hexagonal Sr2Au3Al6 (space group P-62m) was studied in r2SCAN+SOC (remark: doubtful: it includes the strain energy of another functional's geometry), where its enthalpy of formation equals -0.59 eV per atom.
orthorhombic MnRu5 (space group Amm2) was studied in SevenNet-l3i5 (machine-learned potential), where its enthalpy of formation equals 0.01 eV per atom.
Within DFT (LDA), hexagonal Ru5Ir (space group P-62m) (remark: doubtful: it includes the strain energy of another functional's geometry) is found to have an enthalpy of formation of -0.03 eV per atom.
tetragonal Cs2SnCl3Br (space group I4mm) was studied in DFT-PBEsol, where its enthalpy of formation equals -1.63 eV per atom.